Calculated properties

| formula | symmetry | case | method | result |
|---|---|---|---|---|
| IrSn<sub>2</sub> | Fm-3m | (111)-oriented surface, film thickness 3.7 Å | MACE-MPA-0 (machine-learned potential) | specific surface energy 0.8 J/m2 |
| BaMn<sub>2</sub>P<sub>2</sub> | - | slab cut parallel to the (101) plane, thickness ≈ 7 Å | PBEsol | DOS within ~0.2 eV of E<sub>F</sub> 0.788 states/eV per atom; spin polarisation near the Fermi level -52.01 %; maximum local spin moment 2.596 Bohr magnetons |